DFT results

With vdW-DF-C09, we obtain for a (11-20)-oriented surface of WC-type molybdenum phosphide (9.6 Å thick layer) (remark: doubtful: it includes the strain energy of another functional's geometry) a surface energy γ of 2.99 J/m^2.
With PBE, we obtain for a (0 1 0)-oriented surface of ordered PdGe0.5Si0.5 in P2_1/m (3.5 Å thick layer) (remark: doubtful: it includes the strain energy of another functional's geometry) a surface energy γ of 1.13 J/m^2.
With PBE, we obtain for the (100) surface of SrCaTi2O6 in I-42m (10.9 Å film) a surface energy γ of 0.81 J/m^2.
Experiment gives Al (Fm-3m) a mean surface energy of 1.08 J/m² (solid at melting point). Calculations on a (0 0 1)-oriented surface of aluminum (Al) in Fm-3m (10.0 Å thick layer) with MACE-MPA-0 (machine-learned potential) yield a surface energy γ of 1.00 J/m^2.